| compound | space group | case | method | remark | result |
|---|---|---|---|---|---|
| the gas-phase ion-pair formation e⁻ + Mo(CO)5(NMe3) → Mo(CO)5⁻ + NMe3⁺ + e⁻ | - | - | r2SCAN-D4//ωB97X-D3(BJ) | not checked against measurements | thermochemical threshold at 0 K 6.65 eV |
| the reaction CH3CH(CH3)OH* → CH3CH(CH3)O* + H* on Mo(110) precovered with 2.7 CH2CHCH2 per nm² | - | 1.12 nm² cell | optB88-vdW//rev-vdW-DF2 | the same calculation in rev-vdW-DF2 missed its lab check on clean surfaces' barriers; the barrier may be too high, as the path starts above the reactants' lowest state | energy barrier for the surface reaction from the adsorbed initial state 0.48 eV; difference in gas-referenced transition-state energy between the covered and clean surfaces (covered − clean) 0.44 eV |
| amorphous Al2O3 on amorphous InGaZnO4 | - | In atom (bonded to 5 O at 2.04 to 2.32 Å; 3.2 Å from the defect's centre; 0.9 Å into the amorphous InGaZnO4 from the interface) at an O vacancy with added N (charge +4; spin moment 1 μB; 3.4 Å into the amorphous InGaZnO4 from the interface) in a stack | PBEsol ΔSCF on HSE06 geometries | atoms' shifts narrowly missed their lab check; one small model of the interface; includes a wider rearrangement of the stack; an unsure alignment; atoms move off their sites; the defect has rebonded away from its first site | In 3d initial-state shift referenced to the same atom without the defect 0.61 eV; In 3d chemical shift due to final-state effects, relative to the same atom in the defect-free system -0.18 eV |
| tetragonal (P42/nmc) HfO2 with Mg on 6.25% of the cation sites and Nb on 12.5% of the cation sites | - | stress-free, one quasi-random Hf26Nb4Mg2O64 cell | r2SCAN+rVV10 | the tetragonal cell is distorted, and is tetragonal only on average | density ρ 9.613 g/cm^3 |
| β-Si3N4(10-10) with 4.5 NH2 and 4.5 NH per nm² | - | etch step (*N)2SiF2 + HF(g) → (*N)SiF3 + *NH (HF breaking the Si-N back bond, with a neighbouring group of the surface as the proton's relay; once the site has reacted with 1 HF), 1.32 nm² cell | HSE06-D3(BJ)//r2SCAN+rVV10 with a ωB97M-V cluster correction | not checked against measurements | binding energy of the reactant to the surface (negative if bound) -0.82 eV; reaction energy from separated reactants to product -1.01 eV |
| rutile GeO2 | P42/mnm | N on O's site next to interstitial H, charge +1, Cs symmetry, local vibrational mode: the 3rd highest of 3, a bend or wag of H across its bond to O | HSE06 at r2SCAN's lattice | - | harmonic frequency ω 942 cm-1 |
| HCOO adsorbed on Ru(0001) precovered with 1.3 (Cp) per nm² | - | 1.59 nm² cell | optB88-vdW//rev-vdW-DF2 | the same calculation in rev-vdW-DF2 missed its lab check on clean surfaces | energy of formation from H₂O(g), CH₄(g) and H₂(g) 0.36 eV |
| cubic PtAl₂ | Fm3̄m | vacancy-mediated migration of Cr, replacing aluminum, with an aluminum-site vacancy as its partner | r2SCAN | - | Bader charge of Cr in the lowest-energy configuration 0.89 e; magnetic moment of the chromium atom in the minimum-energy configuration 3.42 Bohr magnetons; ground-state relaxation volume -4.2 Å³; shortest Cr-Pt distance in the lowest-energy state 2.58 Å; shortest Cr-Al distance in the lowest-energy state 2.93 Å |
| thermal ALD of ZrSi2 on Si-terminated ZrSi2(021) (axes c < a < b) from ZrI4, then SiH3N(CH3)2 | - | doses: 10 Pa for 2 s then 100 Pa for 10 s, with 5 s purges | a mean-field microkinetic model on rev-vdW-DF2 (worse than guessing on published processes) | this model missed its lab check; some by-products' volatility is assumed; saturation is unsure, as dense layers rebuild the surface; no growth of ZrSi2, with solid Si3N4 favoured; that may be false, as this functional puts deposition too far uphill | net growth per cycle of silicon at a deposition temperature of 100 °C 0.00 atoms/nm²; net growth per cycle of zirconium at a deposition temperature of 100 °C 0.00 atoms/nm² |
| reaction Rh(acac)(cod)* → Rh(cod)* + acac* on Rh(111) precovered with 2.5 CH3 per nm² | - | 1.57 nm² cell, acac: acetylacetonate, cod: 1,5-cyclooctadiene | harmonic transition-state theory on r2SCAN+rVV10//rev-vdW-DF2 | the same calculation in rev-vdW-DF2 missed its lab check on clean surfaces' barriers; the layer rearranges into a higher form than its reference, and a lower one may exist; the search may have missed a lower arrangement of the layer; DFT didn't follow the whole path; the slab's lower magnetic state isn't used; may be too fast, as any rise to the separated fragments isn't counted | log10 k_fwd (s⁻¹) at 200 °C 7.4; log10 k_fwd (s⁻¹) at 300 °C 8.5; log10 k_fwd (s⁻¹) at 400 °C 9.3 |
| the gas-phase dissociative ionization e⁻ + Cu(NMe2) → Cu + NMe2⁺ (rearranged) + 2 e⁻ | - | - | r2SCAN-D4//ωB97X-D3(BJ) | not checked against measurements | thermochemical threshold at 0 K 7.89 eV |
| reaction HfF4(g) + 1/2 H2(g) + NH3(g) → HfN(s) + 4 HF(g) | - | - | RPBE//rev-vdW-DF2 | this method missed its lab check, putting depositions too far uphill | electronic reaction energy ΔE_r 4.33 eV; free energy of reaction, ΔG_r, at 200 °C and a partial pressure of 1 bar for each gas 3.50 eV; free energy of reaction, ΔG_r, at 300 °C and a partial pressure of 1 bar for each gas 3.33 eV; free energy of reaction, ΔG_r, at 400 °C and a partial pressure of 1 bar for each gas 3.16 eV |
| abstraction Ta(CH₃)₃Cl₂(g) + CH₃(g) → Ta(CH₂)(CH₃)₂Cl₂(g) + CH₄(g) | - | - | transition-state theory with Eckart tunneling on r2SCAN-D4//ωB97X-D3(BJ) | not checked against measurements | log10 of the high-pressure-limit rate constant (cm³ molecule⁻¹ s⁻¹) at 100 °C -15.3; log10 of the high-pressure-limit rate constant (cm³ molecule⁻¹ s⁻¹) at 200 °C -14.8; log10 of the high-pressure-limit rate constant (cm³ molecule⁻¹ s⁻¹) at 300 °C -14.4; log10 of the high-pressure-limit rate constant (cm³ molecule⁻¹ s⁻¹) at 400 °C -14.0 |
| H-covered GaP(001)-2×2 | - | neutral Te atom on P's site, one H on each dimer, 1.18 nm² cell | HSE06-D3(BJ)//r2SCAN+rVV10 | r2SCAN+rVV10 missed its lab check; its electronic state is in doubt | E_seg (atomic layer 9 → 3, negative = favorable) -0.28 eV; layer-9-to-layer-5 segregation energy, counting atomic layers (negative means favourable) -0.07 eV; segregation energy, atomic layer 9 → atomic layer 7 (negative values favor segregation) -0.11 eV |
| Cl loss from CoCl₂* to give CoCl* and Cl* on the Si-terminated (111) facet of CoSi₂ already carrying 6.3 I adatoms per nm² | - | supercell area of 1.12 nm² | RPBE//rev-vdW-DF2 | the layer rearranges into a lower form than its reference; the layer has a lower arrangement that the search missed; the saddle has no imaginary mode on a rigid slab; counts from the reactant's rearranged layer; the top may be too high, as its layer is in a higher form than the reactant's | energy barrier for the surface reaction from the adsorbed initial state 0.98 eV |
| the reaction CH3CH2OH* → CH3CHOH* + H* on Ir(111) precovered with 2.9 CH2CHCH2 per nm² | - | 1.03 nm² cell | harmonic transition-state theory on RPBE//rev-vdW-DF2 | the reactant is unbound in this method, so this means little | log10 k_fwd (s⁻¹) at 200 °C -1.9; log10 k_fwd (s⁻¹) at 300 °C 0.5; log10 k_fwd (s⁻¹) at 400 °C 2.2 |
| gaseous MnI3 | - | name: manganese triiodide | binary-encounter-Bethe (BEB) theory on G0W0 levels//ωB97X-D3(BJ) | not checked against measurements; spin-contaminated | 10 eV total electron ionisation (EI) cross-section 0.249 Å²; 12 eV total electron ionisation (EI) cross-section 2.27 Å²; 15 eV total electron ionisation (EI) cross-section 6.04 Å²; 20 eV total electron ionisation (EI) cross-section 10.8 Å²; 30 eV total electron ionisation (EI) cross-section 16.4 Å²; 50 eV total electron ionisation (EI) cross-section 19.5 Å² |
| Sr-doped polar orthorhombic HfO₂ (Pca2₁) with Sr on 6.25% of cation sites and charge-compensating vacancies on 3.12% of O sites | - | (111) film, biaxial strain ε = 0%, one quasi-random cation arrangement in a Hf₃₀Sr₂O₆₂ cell | r2SCAN | not checked against measurements | computed band gap (counting any defect levels) 4.1 eV |
| polar orthorhombic (Pca21) Hf0.5Zr0.5O2 with Lu on 6.25% of the cation sites and compensating vacancies on 1.56% of the O sites | - | clamped to the polar phase's (001) plane at -2% biaxial strain, in its own lowest orientation, one quasi-random Hf15Zr15Lu2O63 cell | r2SCAN+rVV10 | - | effective coordination number of Lu 6.3; d_mean(Lu), bond length 2.215 Å; effective coordination number of Hf 6.7; d_mean(Hf), bond length 2.128 Å; effective coordination number of Zr 6.6; d_mean(Zr), bond length 2.139 Å |
| a-In-Zn-O (cation ratio In:Zn = 5:1) | - | O atom (bonded to 3 In and 1 Zn; 3.86 Å from the defect) at interstitial H (charge +1; as a hydroxyl; nearest metals Zn at 2.5 Å, In at 2.6 Å, In at 2.6 Å, In at 3.0 Å and Zn at 3.2 Å) | LAK on r2SCAN geometries | such values missed their lab check; a learned potential made the glass | nuclear quadrupole coupling constant C_Q of ¹⁷O -3.28 MHz |
| H-terminated InN(0001) apart from the reaction site | - | reaction N2H4(g) + CH3* → N2H3* + CH4(g) (exchange with a surface group; the molecule's H atom bonds to the surface group's C atom, and the rest of the molecule stays on the surface) at a surface In atom, 75% H coverage of the top-layer atoms, H bonded to a neighbouring In, lateral cell area 1.30 nm² | transition-state theory on rev-vdW-DF2//r2SCAN+rVV10 | not checked against measurements | base-10 logarithm of the per-site rate (s⁻¹, per free site) of barrier crossing from the gas at 1 Torr and 400 °C 2.6; base-10 logarithm of the per-site rate (s⁻¹, per free site) of barrier crossing from the gas at 1 Torr and 550 °C 2.3; base-10 logarithm of the per-site rate (s⁻¹, per free site) of barrier crossing from the gas at 1 Torr and 700 °C 2.2; log10[k(400 °C)/s⁻¹], starting from the adsorbed state 3.9; log10[k(550 °C)/s⁻¹], starting from the adsorbed state 5.5; log10[k(700 °C)/s⁻¹], starting from the adsorbed state 6.6 |
| a shorted capacitor of polar (Pca21) Hf0.5Zr0.5O2 (001) on Ti-ended TiN(111) and under Ir(111) | - | 8 cation planes thick, ordered alloy, rock-salt TiN and fcc Ir strained to fit the film, abrupt single-domain model, polarization counted from cubic fluorite, at the top electrode | LDA on r2SCAN+rVV10 geometries | the same calculation in r2SCAN+rVV10 missed its lab check; the top electrode is strained by up to 6.9%; includes any change in the interface's bonding | Φ_n(P away from electrode) − Φ_n(P toward electrode) -0.79 eV |
| single quintuple layer of AlGaTe₃ in the α-In₂Se₃ type with Te-Al-Te-Ga-Te atomic sheets from the bottom | - | the polar form is the one with its fourfold metal below, in a form with sixfold metals and the middle anion off-centre, on its own relaxed lattice | r2SCAN | not checked against measurements; the gap closes away from the polar form, so it's sensitive to the k-mesh; the polar form is unstable | ΔE relative to the polar phase 10.75 meV per 5-atom cell |
| a-In-Ga-O (cation ratio In:Ga = 2:1) | - | O atom (bonded to 1 In and 2 Ga; 2.76 Å from the defect) at an O vacancy (charge +2; the missing O was bonded to 2 In and 1 Ga; nearest metals Ga at 2.0 Å, In at 2.3 Å, In at 2.5 Å, Ga at 2.7 Å and In at 3.0 Å) | LAK on r2SCAN geometries | such values missed their lab check; a learned potential made the glass | nuclear quadrupole coupling constant C_Q of ¹⁷O -3.81 MHz |